Task: estimate the r2SCAN meta-GGA result for Na₈Sb₂S₉ [P3̄m1].
Answer: crystal density 2.12 g/cc and E_coh 3.05 eV atom⁻¹